Calculated properties

Within PBEsol+U, Sr4HfTiNb2O12 (I4/mmm) (remark: doubtful: it includes the strain energy of another functional's geometry) is found to have a mixing enthalpy with respect to P4/mmm Sr₂TiNbO₆ and P4/mmm Sr₂HfNbO₆ of -2.075 meV per atom.